1. V₄Ru₄Ir₅ (#87), (101)-oriented surface, 10.5 Å thick: r²SCAN density of states within about 0.2 eV of the Fermi level 0.930 states/eV per atom
2. Au₇GaSn₂Sb₂ (#139), neutral point defect V_Au (10-fold site), 24-atom simulation cell, with respect to the elemental phases: SevenNet-0 (machine-learned potential) defect formation energy -0.23 eV
3. TlCrOsO₆ (#149), (112̄0)-oriented surface, 7.6 Å thick: r²SCAN electron affinity 5.90 eV
4. Ti₄Ir₃ (#2), (001)-oriented surface, 11.7 Å thick: r²SCAN work function 4.06 eV